Compound, Space group, Method, Result
orthorhombic AlAgY, No. 62, r²SCAN, "ω_p 3.55 eV; r.m.s. Fermi speed 4.51 ×10⁵ m/s; product of electrical resistivity ρ and carrier mean free path λ 18.7 ×10⁻¹⁶ Ω m²; ω_p,min 3.14 eV; largest principal plasma frequency 4.11 eV; ρλ product along the best axis 14.0 ×10⁻¹⁶ Ω m²"
SrCoZn, Imma, r²SCAN, "ω_p 3.65 eV; r.m.s. Fermi speed 5.22 ×10⁵ m/s; product of electrical resistivity ρ and carrier mean free path λ 20.7 ×10⁻¹⁶ Ω m²; ω_p,min 2.89 eV; largest principal plasma frequency 4.14 eV; ρλ product along the best axis 16.7 ×10⁻¹⁶ Ω m²"
monoclinic NiTaP, No. 11, r²SCAN, "ω_p 2.41 eV; r.m.s. Fermi speed 2.37 ×10⁵ m/s; product of electrical resistivity ρ and carrier mean free path λ 21.9 ×10⁻¹⁶ Ω m²; ω_p,min 2.17 eV; largest principal plasma frequency 2.64 eV; ρλ product along the best axis 17.8 ×10⁻¹⁶ Ω m²"
Ca4YAu5, P4/mmm, r²SCAN, "ω_p 5.74 eV; r.m.s. Fermi speed 6.63 ×10⁵ m/s; product of electrical resistivity ρ and carrier mean free path λ 10.9 ×10⁻¹⁶ Ω m²; ω_p,min 5.26 eV; largest principal plasma frequency 5.97 eV; ρλ product along the best axis 10.0 ×10⁻¹⁶ Ω m²"
Co2NbGa, Fm-3m, r²SCAN, ω_p 3.07 eV; r.m.s. Fermi speed 4.88 ×10⁵ m/s; product of electrical resistivity ρ and carrier mean free path λ 25.7 ×10⁻¹⁶ Ω m²; spin polarization of the current 100 %
monoclinic Bi4Pd2Ba3, No. 12, r2SCAN+rVV10, "ω_p 2.66 eV; r.m.s. Fermi speed 4.39 ×10⁵ m/s; product of electrical resistivity ρ and carrier mean free path λ 32.7 ×10⁻¹⁶ Ω m²; ω_p,min 1.69 eV; largest principal plasma frequency 3.25 eV; ρλ product along the best axis 24.6 ×10⁻¹⁶ Ω m²"
BaSrPt10, Pmmm, r²SCAN, "ω_p 4.31 eV; r.m.s. Fermi speed 5.13 ×10⁵ m/s; product of electrical resistivity ρ and carrier mean free path λ 14.6 ×10⁻¹⁶ Ω m²; ω_p,min 4.08 eV; largest principal plasma frequency 4.73 eV; ρλ product along the best axis 11.4 ×10⁻¹⁶ Ω m²"
CrIr, Pnma, r²SCAN, "ω_p 2.39 eV; r.m.s. Fermi speed 1.82 ×10⁵ m/s; product of electrical resistivity ρ and carrier mean free path λ 17.9 ×10⁻¹⁶ Ω m²; ω_p,min 2.22 eV; largest principal plasma frequency 2.68 eV; ρλ product along the best axis 15.6 ×10⁻¹⁶ Ω m²"
hexagonal FeNbGe, No. 189, r²SCAN, "ω_p 1.80 eV; r.m.s. Fermi speed 1.84 ×10⁵ m/s; product of electrical resistivity ρ and carrier mean free path λ 30.4 ×10⁻¹⁶ Ω m²; ω_p,min 1.49 eV; largest principal plasma frequency 2.29 eV; ρλ product along the best axis 19.7 ×10⁻¹⁶ Ω m²"
monoclinic Au2La3N, No. 15, r²SCAN, "ω_p 1.95 eV; r.m.s. Fermi speed 2.52 ×10⁵ m/s; product of electrical resistivity ρ and carrier mean free path λ 36.3 ×10⁻¹⁶ Ω m²; ω_p,min 1.76 eV; largest principal plasma frequency 2.06 eV; ρλ product along the best axis 31.2 ×10⁻¹⁶ Ω m²"
hexagonal ordered Rb0.5Na0.5In2, No. 191, r²SCAN, "ω_p 2.89 eV; r.m.s. Fermi speed 5.85 ×10⁵ m/s; product of electrical resistivity ρ and carrier mean free path λ 35.3 ×10⁻¹⁶ Ω m²; ω_p,min 2.51 eV; largest principal plasma frequency 3.06 eV; ρλ product along the best axis 31.4 ×10⁻¹⁶ Ω m²"
tetragonal Zn2Rh4FeZr, No. 123, r²SCAN, "ω_p 3.37 eV; r.m.s. Fermi speed 6.13 ×10⁵ m/s; product of electrical resistivity ρ and carrier mean free path λ 27.2 ×10⁻¹⁶ Ω m²; ω_p,min 2.98 eV; largest principal plasma frequency 3.55 eV; ρλ product along the best axis 24.9 ×10⁻¹⁶ Ω m²"
Sr2ScSnO6, Fm-3m, r²SCAN, ω_p 1.87 eV; r.m.s. Fermi speed 1.97 ×10⁵ m/s; product of electrical resistivity ρ and carrier mean free path λ 31.1 ×10⁻¹⁶ Ω m²; spin polarization of the current -100 %
orthorhombic Pd5Lu3, No. 63, r²SCAN, "ω_p 3.83 eV; r.m.s. Fermi speed 5.77 ×10⁵ m/s; product of electrical resistivity ρ and carrier mean free path λ 20.6 ×10⁻¹⁶ Ω m²; ω_p,min 3.03 eV; largest principal plasma frequency 4.50 eV; ρλ product along the best axis 15.4 ×10⁻¹⁶ Ω m²"
CsRbReS4, P21/m, r2SCAN+rVV10, "ω_p 0.67 eV; r.m.s. Fermi speed 1.08 ×10⁵ m/s; product of electrical resistivity ρ and carrier mean free path λ 129 ×10⁻¹⁶ Ω m²; ω_p,min 0.49 eV; largest principal plasma frequency 0.86 eV; ρλ product along the best axis 85.0 ×10⁻¹⁶ Ω m²"
rhombohedral Np3UK4S8, No. 166, r2SCAN+rVV10, "ω_p 0.30 eV; r.m.s. Fermi speed 1.73 ×10⁵ m/s; ω_p,min 0.17 eV; largest principal plasma frequency 0.34 eV; ρλ product along the best axis 851 ×10⁻¹⁶ Ω m²; spin polarization of the current 100 %"
orthorhombic Zn8CuIr2, No. 71, r²SCAN, "ω_p 5.17 eV; r.m.s. Fermi speed 6.59 ×10⁵ m/s; product of electrical resistivity ρ and carrier mean free path λ 12.8 ×10⁻¹⁶ Ω m²; ω_p,min 4.18 eV; largest principal plasma frequency 6.16 eV; ρλ product along the best axis 9.59 ×10⁻¹⁶ Ω m²"
tetragonal Rh5Hf4Y, No. 123, r²SCAN, "ω_p 4.51 eV; r.m.s. Fermi speed 4.64 ×10⁵ m/s; product of electrical resistivity ρ and carrier mean free path λ 12.0 ×10⁻¹⁶ Ω m²; ω_p,min 1.81 eV; largest principal plasma frequency 5.37 eV; ρλ product along the best axis 8.55 ×10⁻¹⁶ Ω m²"
orthorhombic AuV3N, No. 65, r²SCAN, "ω_p 2.15 eV; r.m.s. Fermi speed 1.74 ×10⁵ m/s; product of electrical resistivity ρ and carrier mean free path λ 19.5 ×10⁻¹⁶ Ω m²; ω_p,min 1.57 eV; largest principal plasma frequency 2.67 eV; ρλ product along the best axis 13.1 ×10⁻¹⁶ Ω m²"
tetragonal IrBa2N, No. 123, r2SCAN+rVV10, "ω_p 3.71 eV; r.m.s. Fermi speed 4.59 ×10⁵ m/s; product of electrical resistivity ρ and carrier mean free path λ 18.7 ×10⁻¹⁶ Ω m²; ω_p,min 2.49 eV; largest principal plasma frequency 5.37 eV; ρλ product along the best axis 10.4 ×10⁻¹⁶ Ω m²"
La8As3SeS4, R-3m, r2SCAN+rVV10, "ω_p 3.71 eV; r.m.s. Fermi speed 5.87 ×10⁵ m/s; product of electrical resistivity ρ and carrier mean free path λ 22.1 ×10⁻¹⁶ Ω m²; ω_p,min 3.61 eV; largest principal plasma frequency 3.91 eV; ρλ product along the best axis 20.3 ×10⁻¹⁶ Ω m²"
tetragonal Zn12Ag3Cu, No. 123, r²SCAN, "ω_p 8.55 eV; r.m.s. Fermi speed 12.8 ×10⁵ m/s; product of electrical resistivity ρ and carrier mean free path λ 9.34 ×10⁻¹⁶ Ω m²; ω_p,min 8.33 eV; largest principal plasma frequency 8.66 eV; ρλ product along the best axis 9.07 ×10⁻¹⁶ Ω m²"
tetragonal CuTiHf, No. 107, r²SCAN, "ω_p 3.27 eV; r.m.s. Fermi speed 3.69 ×10⁵ m/s; product of electrical resistivity ρ and carrier mean free path λ 18.7 ×10⁻¹⁶ Ω m²; ω_p,min 2.54 eV; largest principal plasma frequency 3.57 eV; ρλ product along the best axis 15.3 ×10⁻¹⁶ Ω m²"
monoclinic MoTaTi, No. 8, r²SCAN, "ω_p 4.05 eV; r.m.s. Fermi speed 3.02 ×10⁵ m/s; product of electrical resistivity ρ and carrier mean free path λ 10.0 ×10⁻¹⁶ Ω m²; ω_p,min 3.79 eV; largest principal plasma frequency 4.42 eV; ρλ product along the best axis 8.93 ×10⁻¹⁶ Ω m²"
orthorhombic PtMo, No. 38, r²SCAN, "ω_p 3.58 eV; r.m.s. Fermi speed 3.17 ×10⁵ m/s; product of electrical resistivity ρ and carrier mean free path λ 13.6 ×10⁻¹⁶ Ω m²; ω_p,min 3.42 eV; largest principal plasma frequency 3.73 eV; ρλ product along the best axis 12.2 ×10⁻¹⁶ Ω m²"
orthorhombic AgPd4V, No. 47, r²SCAN, "ω_p 3.31 eV; r.m.s. Fermi speed 3.22 ×10⁵ m/s; product of electrical resistivity ρ and carrier mean free path λ 16.0 ×10⁻¹⁶ Ω m²; ω_p,min 2.73 eV; largest principal plasma frequency 4.13 eV; ρλ product along the best axis 12.3 ×10⁻¹⁶ Ω m²"
orthorhombic GaAg2MgBa, No. 44, r²SCAN, "ω_p 4.28 eV; r.m.s. Fermi speed 5.68 ×10⁵ m/s; product of electrical resistivity ρ and carrier mean free path λ 16.8 ×10⁻¹⁶ Ω m²; ω_p,min 3.24 eV; largest principal plasma frequency 5.01 eV; ρλ product along the best axis 12.1 ×10⁻¹⁶ Ω m²"
cubic ZnCu2Zr, No. 225, r²SCAN, ω_p 4.47 eV; r.m.s. Fermi speed 5.96 ×10⁵ m/s; product of electrical resistivity ρ and carrier mean free path λ 15.1 ×10⁻¹⁶ Ω m²
HfMnCo4, F-43m, r²SCAN, ω_p 4.01 eV; r.m.s. Fermi speed 2.70 ×10⁵ m/s; product of electrical resistivity ρ and carrier mean free path λ 10.2 ×10⁻¹⁶ Ω m²; spin polarization of the current 31 %
monoclinic SnRhBa, No. 12, r²SCAN, "ω_p 2.31 eV; r.m.s. Fermi speed 3.76 ×10⁵ m/s; product of electrical resistivity ρ and carrier mean free path λ 38.5 ×10⁻¹⁶ Ω m²; ω_p,min 1.37 eV; largest principal plasma frequency 3.36 eV; ρλ product along the best axis 20.4 ×10⁻¹⁶ Ω m²"
tetragonal Al8Ni4Hf, No. 139, r²SCAN, "ω_p 4.15 eV; r.m.s. Fermi speed 4.65 ×10⁵ m/s; product of electrical resistivity ρ and carrier mean free path λ 14.5 ×10⁻¹⁶ Ω m²; ω_p,min 4.12 eV; largest principal plasma frequency 4.21 eV; ρλ product along the best axis 13.2 ×10⁻¹⁶ Ω m²"
tetragonal GaRe4Ti5, No. 123, r²SCAN, "ω_p 4.77 eV; r.m.s. Fermi speed 4.65 ×10⁵ m/s; product of electrical resistivity ρ and carrier mean free path λ 11.1 ×10⁻¹⁶ Ω m²; ω_p,min 2.68 eV; largest principal plasma frequency 5.52 eV; ρλ product along the best axis 8.28 ×10⁻¹⁶ Ω m²"